With GGA-PBEsol, we obtain for GaAl$_4$PAs$_4$ [Imm2, #44] (at 3 GPa) an average volume per atom of 21.5 Å³ per atom.
Calculations on MgTiGa2 [P4/mmm] (+1.6% uniaxial strain along [001], other dimensions held) with r²SCAN yield a mean nearest-neighbour (NN) spacing of 2.840 Å, a smallest first-neighbour distance of titanium of 2.840 Å and a longest Ti bond length in the first coordination shell of 2.883 Å.